When AuPd [Pmmn, No. 59] is calculated with LAK (remark: doubtful: the average over energy may be far from the value at the Fermi level itself, and can even change the other way), the D(E) averaged from about 0.2 eV below to about 0.2 eV above EF is 0.714 states/eV per atom and the ⟨vF⟩ is 3.719 10⁵ m/s. We ran DFT-r2SCAN on InO6ScZn3 [R3m, No. 160] (pressurized to 4 GPa) and found that its unit-cell parameter a is 3.333 angstrom, its unit-cell edge length c is 41.48 angstrom, its crystal density is 5.642 g/cm³, its mean NN distance is 1.973 angstrom, its shortest O–neighbor distance in the first coordination shell is 1.924 angstrom and its distance from O to its farthest first-shell neighbor is 2.184 angstrom.